hexagonal SiC (4H, P6₃mc) containing 7.6×10²⁰ Bi atoms/cm³ in place of 1.56% of the Si atoms (neutral dopant in a periodic supercell, quasi-cubic site with 4 C neighbors, undoped r2SCAN lattice parameters, 3m site symmetry, without SOC) was studied in LAK on r²SCAN geometries (remark: not checked against measurements; another form is close in energy, and other methods may prefer it), where its projection of the CBM state onto Bi equals 2.5 % and its CBM spin splitting (minority − majority) equals 0.006 eV.